DFT results

| compound | space group | case | theory | remark | result |
|---|---|---|---|---|---|
| F-terminated Si(110) (one F per surface Si atom) | - | etch step (*Si)(*SiF)SiF2 + F2(g) → (*Si)SiF3 + *SiF2 (F2 breaking the Si-Si chain bond; once the site has reacted with 1 F2), periodic slab with a lateral area of 1.25 nm² | HSE06-D3(BJ)//r2SCAN+rVV10 | not checked against measurements | adsorption energy ΔE$_{ads}$ of the unreacted species (more negative = more strongly bound) -0.06 eV; reaction energy from separated reactants to product at the most favorable site found -7.61 eV |
| HfO2 | Pca21 | Mg on Hf's site next to a vacancy of O, charge -1, spin 1/2, on the O site with 3 Hf at a mean 2.10 Å, about C1 symmetry, nucleus: Mg with 6 O at 2.10 to 2.47 Å, part of the defect, 3.95 Å from the atom with the most spin | PBEsol on HSE06 geometries | the electron may be partly the host's own | ²⁵Mg nuclear quadrupole coupling constant -7.08 MHz; atomic spin population (Voronoi partitioning) 0.123 electrons |
| α-cristobalite SiO2(101) with 4.9 single silanols per nm² | - | band of the bend of OH bonded to Si (the higher in wavenumber of 2 such; one mode per cell) at the reacting site before the step Hf-O-H* + SiMe3(NMe2) → Hf-O-SiMe3* + HNMe2 (earlier: HfCl4 binds at O-H and loses Cl as HCl, then H2O replaces the grafted group's Cl with OH, releasing HCl (three times)), 1.6 nm² cell | r2SCAN+rVV10 | not checked against measurements | IR band intensity per simulation cell (electric field along the surface normal) 37 km/mol |
| diffusion of the interstitial N in bulk IrAl | - | - | r2SCAN | this method missed its lab check | activation energy for migration 0.48 eV |